DFT results

Within CHGNet 0.3.0 (machine-learned potential), LiTlCl2 in Cmcm (+3% biaxial strain in the (010) plane) is found to have a strain energy per atom of 1.854 meV per atom and a mean in-plane stress σ∥ (positive = tensile) of 0.339 GPa.

Within PBEsol, hexagonal Al3RuTa2 in P63/mmc (remark: without LO-TO splitting) is found to have a maximum zone-center phonon frequency (no LO-TO splitting) of 543 cm^-1.

Within HSE06, cubic AlCa3O in Pm-3m (remark: without LO-TO splitting) is found to have a maximum zone-center phonon frequency (no LO-TO splitting) of 282 cm^-1.

rhombohedral InLiPdBa in R3m was studied in r2SCAN, where its lowest zone-center optical phonon frequency (negative if imaginary) equals 54.10 cm^-1.